grain-boundary Mg in fcc Rh, S11 (113)[11̄0] symmetric tilt boundary, one solute atom per 0.84 nm²
functional: r2SCAN meta-GGA
remark: not checked against measurements
free-surface segregation energy from a substitutional site in bulk Rh (negative if bound) (solute at its most stable site on either fracture surface): -0.89 eV

the reaction NH* → H* + N* on Ru(10-11)
functional: harmonic transition-state theory on r²SCAN+rVV10//rev-vdW-DF2
remark: the same calculation in rev-vdW-DF2 missed its lab check on barriers
log10 of the forward rate constant in s⁻¹ (200 °C): 1.2
log10 of the forward rate constant in s⁻¹ (300 °C): 3.3
log10 of the forward rate constant in s⁻¹ (400 °C): 4.8
log10 of the backward rate constant in s⁻¹ (300 °C, per site at unit coverages): 1.2

the reaction N2* → 2 N* on Al-terminated Al3Ta(110)
functional: harmonic transition-state theory on RPBE//rev-vdW-DF2
log10 of the backward rate constant in s⁻¹ (300 °C, per site at unit coverages): -1.4
log10 of the reaction probability per collision from the gas (300 °C): -11.7

a-InGaZnO₄ model prepared by cooling at 270 K/ps, In atom (bonded to 5 O; 3.58 Å from the defect) at an O vacancy holding two H (charge 0; as two H on metals; the missing O was bonded to 2 Ga and 1 Zn; nearest metals Zn at 1.8 Å, Ga at 2.0 Å, Ga at 2.2 Å, In at 3.6 Å and Zn at 3.7 Å)
functional: r2SCAN meta-GGA
remark: not checked against measurements; a learned potential made the glass; includes a lasting rearrangement of the glass; with the core hole its sign may differ
initial-state In 1s binding-energy shift (relative to its element's mean in the defect-free film): 0.15 eV
initial-state In 1s binding-energy shift (relative to the same atom without the defect): 0.05 eV